Al2CuSc3 in P4/mmm, tetragonal
functional: SevenNet-0 (machine-learned potential)
remark: without LO-TO splitting
highest optical phonon frequency at Γ: 232 1/cm

ramsdellite-type O2Ti, (100) slab, 9.4 Å slab
functional: r²SCAN
surface energy σ: 0.7 J m⁻²
experiment: O2Ti (rutile, P42/mnm): mean surface energy 2.2 J/m² (surface enthalpy)

FrNa2S4Sb in I-42m, tetragonal, neutral antimony-site vacancy, cell size N_atoms = 32
functional: r²SCAN+D3(BJ)
total magnetic moment per cell: 1 Bohr magnetons
largest on-site spin moment: 0.139 Bohr magnetons

BaCa3OSb2 in I4mm, tetragonal
functional: MACE-MPA-0 (machine-learned potential)
bulk modulus: 40 GPa

Ni2Si2Zr in I4/mmm, tetragonal, magnesium-on-nickel substitution, substituted fraction x = 1/10
functional: vdW-DF-cx
near-Fermi-level density of states (DOS, window half-width ≈ 0.4 eV): 0.500 states/eV per atom

Pd3PtSi4Sr2 in C222, orthorhombic, neutral palladium-site vacancy (4-fold site), cell size N_atoms = 30
functional: SG4
near-Fermi-level density of states (DOS, window half-width ≈ 0.4 eV): 0.479 states/eV per atom

Al3Pt2 in P-3m1, trigonal
functional: OFR2
near-Fermi-level density of states (DOS, window half-width ≈ 0.4 eV): 0.191 states/eV per atom

cubic Laves phase Ir2Np
functional: GGA-PBEsol
near-Fermi-level density of states (DOS, window half-width ≈ 0.4 eV): 2.160 states/eV per atom
spin polarization near EF: 63.03 %
largest on-site spin moment: 3.284 Bohr magnetons
experiment: ordered moment 0.6 μB (cubic Laves phase (MgCu2 type), for Np, neutron diffraction or Mössbauer)

NiCuAl2 in R3m, (11-20) surface, 5.5 Å film
functional: r²SCAN
remark: doubtful
near-Fermi-level density of states (DOS, window half-width ≈ 0.2 eV): 0.606 states/eV per atom

Au3In3Sn2 in Pmm2, orthorhombic, (110) slab, 4.8 Å slab
functional: GGA-PBEsol
near-Fermi-level density of states (DOS, window half-width ≈ 0.2 eV): 0.423 states/eV per atom

Ba2Ca7 in P-31m, trigonal, hafnium-on-calcium substitution (next to 6 Ba and 6 Ca), 14.3% Hf substitution
functional: r²SCAN
lattice parameter a: 6.757 Å
c lattice constant: 9.597 Å
average distance from the dopant site to its 12 nearest neighbors: 3.877 Å
volumetric strain based on volume per atom: -11.23 %

I3K2Rb in Immm, orthorhombic, (010) slab, 10.7 Å slab
functional: HSE
theoretical energy band gap: 4.9 eV

AsIn6P4Sb in P3m1, trigonal, silicon-on-arsenic substitution, substituted fraction x = 1/4
functional: HSE
remark: doubtful
total magnetic moment per cell: 0.000 Bohr magnetons
largest on-site spin moment: 0.000 Bohr magnetons

AlHf2Zr3 in Amm2, orthorhombic
functional: GGA-PBEsol
average volume per atom: 21 Å³ per atom

AuS2ScSeSn in Cmcm, orthorhombic, chlorine-on-selenium substitution, substituted fraction x = 1/6
functional: GGA-PBEsol
remark: doubtful
ΔE_sub: -0.7 eV

Ca3FeN3 in Cmcm, orthorhombic, (110) slab, 12.8 Å slab
functional: r²SCAN
largest on-site spin moment: 2.491 Bohr magnetons

Mo4Pd4TiV3 in I4mm, tetragonal
functional: GGA-PBEsol
transverse sound velocity vt of the polycrystalline aggregate: 2.904 km/s
elastic Debye temperature θD: 397.8 K

HgI2Pb2S2 in C2/m, monoclinic
functional: PET-MAD-S 1.6+D3(BJ) (machine-learned potential)
arithmetic mean of the Voigt and Reuss shear moduli: 10.35 GPa
Hill Young's modulus EH: 26.92 GPa
isotropic Poisson ratio (VRH): 0.301
longitudinal acoustic velocity (polycrystalline average): 2.302 km/s
transverse sound velocity vt of the polycrystalline aggregate: 1.228 km/s
elastic Debye temperature θD: 128.3 K

2H-S2W, cadmium-on-tungsten substitution, substituted fraction x = 1/8
functional: rVV10
remark: doubtful: the moment doesn't fit the electron count, so bands are partly filled on this k-mesh
total magnetic moment per cell: 0.810 Bohr magnetons
largest on-site spin moment: 0.092 Bohr magnetons

Au2Ni4Si7, (001) surface slab, thickness ~8 Å, Pt replacing the outermost Ni atoms
functional: GGA-PBEsol
near-Fermi-level density of states (DOS, window half-width ≈ 0.2 eV): 0.385 states/eV per atom

Ta3Ti2Tl3 in Amm2
functional: r²SCAN
near-Fermi-level density of states (DOS, window half-width ≈ 0.4 eV): 0.678 states/eV per atom

Al5Pt4Rh in P4/m, tetragonal, (110) slab, 4.8 Å slab
functional: HSE
electron work function: 4.6 eV

Pt2SiY in Pnma, orthorhombic, (100) slab, 10.9 Å slab
functional: LDA
remark: doubtful: it includes the strain energy of another functional's geometry
surface energy σ: 2.1 J m⁻²

HfO6Pt2 in P-31m, trigonal, (11-20) slab, 10.4 Å slab
functional: GGA-PBEsol
surface energy σ: 1.9 J m⁻²